First-principles data

When Ga2AlSb3 (P3m1, no. 156) is calculated with GGA-PBE, the minimum optical phonon frequency ω_min at the Γ point (imaginary modes negative) is 28.98 cm-1.
When AgCuAl2 (Cm) is calculated with GGA-PBE, the minimum optical phonon frequency ω_min at the Γ point (imaginary modes negative) is 97.44 cm-1.
We ran Stillinger-Weber (force field) on Zn2SeTe (P3m1, no. 156) ((0001)-plane biaxial strain: +3%) and found that its minimum optical phonon frequency ω_min at the Γ point (imaginary modes negative) is 75.46 cm-1.
When GaAlAsSb (R3m, no. 160) is calculated with revPBE, the minimum optical phonon frequency ω_min at the Γ point (imaginary modes negative) is 58.45 cm-1.